Cd$_4$Zn$_2$S$_3$Te$_3$ (P1, #1), Ag-on-Cd substitution (Ag$_\text{Cd}$) (site 3 of 4), substituted fraction x = 1/8
functional: HSE
ΔE$_{sub}$: 1.74 eV

beta1-Cu$_3$Al, Ru-on-Al substitution (Ru$_\text{Al}$), substituted fraction x = 1/8
functional: r²SCAN
ΔE$_{sub}$: 2.01 eV

zircon-type LuVO$_4$ (I4$_1$/amd, #141), In-on-vanadium substitution (In$_\text{V}$), substituted fraction x = 1/6
functional: SOGGA11
remark: doubtful: it includes the strain energy of another functional's geometry
ΔE$_{sub}$: 9.43 eV

MoAl (Fd-3m), Zn substituting for Al, 1 in 16
functional: r²SCAN
ΔE$_{sub}$: 0.86 eV

ordered TaSnS$_{3.5}$Se$_{0.5}$ (P3m1, #156), Sb-on-S substitution (Sb$_\text{S}$) (site 1 of 7), substituted fraction x = 1/28
functional: HSE06+D3(BJ)
ΔE$_{sub}$: 2.58 eV

Ga4AsSb3 (P-4m2), Al substituting for Ga (next to 2 As and 2 Sb), 1 in 16
functional: r2SCAN+rVV10
ΔE$_{sub}$: -0.18 eV

CsCl-type RhIn, Sn-on-In substitution (Sn$_\text{In}$), substituted fraction x = 1/16
functional: PET-OMAD-S (machine-learned potential)
ΔE$_{sub}$: 0.07 eV

Ag$_5$In intermetallic (R3m, #160), Hg-on-In substitution (Hg$_\text{In}$), substituted fraction x = 1/4
functional: r2SCAN+rVV10+SOC
remark: doubtful: it includes the strain energy of another functional's geometry
ΔE$_{sub}$: -0.12 eV

tungsten ruthenium boride (WRuB$_4$) (P-6m2, #187), vanadium-on-W substitution, substituted fraction x = 1/4
functional: r²SCAN
ΔE$_{sub}$: -0.03 eV

Au3Ag3Ga (P63/m), Cd substituting for Ga, 1 in 4
functional: r²SCAN
ΔE$_{sub}$: -0.26 eV

Ni2AuZn (P4/mmm), Hg substituting for Zn, 1 in 8
functional: AM05
remark: doubtful: it includes the strain energy of another functional's geometry
ΔE$_{sub}$: 0.75 eV

SrAg$_6$In$_4$ intermetallic (P3, #143), Tl-on-In substitution (Tl$_\text{In}$) (11-fold site), substituted fraction x = 1/12
functional: GGA-PBEsol
ΔE$_{sub}$: 0.36 eV

HfPdCu intermetallic (P4/nmm, #129), Co-on-Pd substitution (Co$_\text{Pd}$), substituted fraction x = 1/8
functional: HSE
ΔE$_{sub}$: 1.97 eV

L12 Ni$_3$Fe (Pm-3m, #221), Au-on-Ni substitution (Au$_\text{Ni}$), substituted fraction x = 1/24
functional: r2SCAN+rVV10
ΔE$_{sub}$: 0.88 eV

ordered In$_{0.625}$Ga$_{0.375}$Se$_{0.625}$S$_{0.375}$ (P3m1, #156), P-on-S substitution (P$_\text{S}$) (site 1 of 3), substituted fraction x = 1/9
functional: SevenNet-l3i5+D3(BJ) (machine-learned potential)
ΔE$_{sub}$: 1.33 eV

ordered YTa$_{0.5}$Nb$_{0.5}$O$_4$ (Cm, #8), Mo-on-Ta substitution (Mo$_\text{Ta}$), substituted fraction x = 1/4
functional: vdW-DF-C09
remark: doubtful: it includes the strain energy of another functional's geometry
ΔE$_{sub}$: 4.05 eV

CsCuBi2S4 (P21/m), Se substituting for S (next to 4 Bi), 1 in 16
functional: LDA
remark: doubtful: it includes the strain energy of another functional's geometry
ΔE$_{sub}$: 0.57 eV

Al2MnWO8 (Cmmm, no. 65), cadmium-on-aluminum substitution (CdAl), 1 in 4
functional: GGA-PBEsol
ΔE$_{sub}$: 6.59 eV

Ga$_2$AlN$_2$P (P6$_3$mc, #186), Sb-on-P substitution (Sb$_\text{P}$), substituted fraction x = 1/6
functional: HSE
ΔE$_{sub}$: 2.80 eV

ordered Sn$_{0.1875}$Ge$_{0.1875}$Si$_{0.625}$ (Cm, #8), Ga-on-Ge substitution (Ga$_\text{Ge}$) (site 1 of 3), substituted fraction x = 1/6
functional: r²SCAN
ΔE$_{sub}$: 0.16 eV

antiperovskite Sr$_3$SnO, Si-on-Sn substitution (Si$_\text{Sn}$), substituted fraction x = 1/7
functional: GGA-PBEsol
ΔE$_{sub}$: 1.10 eV

Ba3Sc2BiO9 (P-3m1), Ca substituting for Ba (site 2 of 2), 1 in 6
functional: PET-OMat-S (machine-learned potential)
ΔE$_{sub}$: 0.31 eV

barium iridium germanide (BaIrGe) (P2$_1$3, #198), Cs-on-Ba substitution (Cs$_\text{Ba}$), substituted fraction x = 1/8
functional: HSE
ΔE$_{sub}$: 2.25 eV

lanthanum bismuth oxide (La$_3$BiO$_6$) (R-3, #148), Pr-on-La substitution (Pr$_\text{La}$), substituted fraction x = 1/12
functional: r²SCAN
ΔE$_{sub}$: -0.14 eV

Ca$_4$O$_3$F$_2$ (C2/m, #12), N-on-O substitution (N$_\text{O}$) (6-fold site), substituted fraction x = 1/9
functional: LDA
remark: doubtful: it includes the strain energy of another functional's geometry
ΔE$_{sub}$: 5.56 eV

antifluorite Li$_2$O, Ge-on-O substitution (Ge$_\text{O}$), substituted fraction x = 1/16
functional: GGA-PBEsol
ΔE$_{sub}$: 10.00 eV

potassium silver zirconium selenide (KAg$_3$ZrSe$_4$) (P-43m, #215), Br-on-Se substitution (Br$_\text{Se}$), substituted fraction x = 1/16
functional: optB86b-vdW
remark: doubtful: it includes the strain energy of another functional's geometry
ΔE$_{sub}$: 0.68 eV

MgAu3Cu (C2/c), Pb substituting for Mg, 1 in 6
functional: OFR2
remark: doubtful: it includes the strain energy of another functional's geometry
ΔE$_{sub}$: 1.76 eV

PtPb$_2$ intermetallic (I4/mcm, #140), As-on-Pb substitution (As$_\text{Pb}$), substituted fraction x = 1/16
functional: WC
remark: doubtful: it includes the strain energy of another functional's geometry
ΔE$_{sub}$: 0.32 eV

UAgCu$_4$ intermetallic (F-43m, #216), Ta-on-U substitution (Ta$_\text{U}$), substituted fraction x = 1/4
functional: GGA-PBEsol
remark: not the ground state; doubtful
ΔE$_{sub}$: -0.29 eV

ruthenium boride (Ru$_2$B$_3$) (P6$_3$/mmc, #194), Ta-on-Ru substitution (Ta$_\text{Ru}$), substituted fraction x = 1/16
functional: MACE-MPA-0 (machine-learned potential)
ΔE$_{sub}$: -0.01 eV

ordered CdS$_{0.125}$Se$_{0.875}$ (P3m1, #156), Zn-on-Cd substitution (Zn$_\text{Cd}$) (site 7 of 8), substituted fraction x = 1/24
functional: HSE
remark: doubtful: it includes the strain energy of another functional's geometry
ΔE$_{sub}$: -0.19 eV